DFT results

compound  symmetry  method  shear modulus [GPa]  Young's modulus [GPa]
U2NiIr3  P63/mmc  r2SCAN  61  167